According to SCAN, RaCd2As2 (No. 164) has a formation energy of -0.68 eV/atom.
According to HISS, LaScNi2Sn2 (P-3m1) (+1.5% shear strain between [11-20] and [0001]) has a calculated band gap of 0.00 eV.